Calculated properties

1. RuSn2 (I4/mcm): WC electronic DOS in a window of about ±0.4 eV centered on the Fermi energy 0.667 states/eV per atom
2. Au6AgIn2Sb (Cm): DFT-HSE06 electronic DOS in a window of about ±0.4 eV centered on the Fermi energy 0.237 states/eV per atom
3. BaLa3In2 (Pmc21), In-site Pb (10-fold site), 1 of 8 replaced: SCAN electronic DOS in a window of about ±0.4 eV centered on the Fermi energy 0.979 states/eV per atom
4. V7Pd (I4/mmm), Pd-site Pt, 1 of 4 replaced: r2SCAN+rVV10 electronic DOS in a window of about ±0.4 eV centered on the Fermi energy 0.951 states/eV per atom